crystal & symmetry & theory & result \\
\hline
Ag2 S6 Sc2 Sn1 & C2/m & r2SCAN shifted to the HSE06 gap & RI (long-wavelength limit) 2.72; electronic part of the relative permittivity (ε_el) 7.38; 589 nm refractive index 3.06; birefringence Δn at long wavelengths 0.093; birefringence at a wavelength of 589 nm 0.341; optical absorption edge at 1 μm⁻¹ (direct transitions only) 1.79 eV \\
Ag2 Ba8 Pd1 & C2/m & DFT (r2SCAN) & mean Bader effective charge Q_B of Ba 0.68 e; mean Bader effective charge Q_B of Pd -1.96 e; mean Bader effective charge Q_B of Ag -1.76 e \\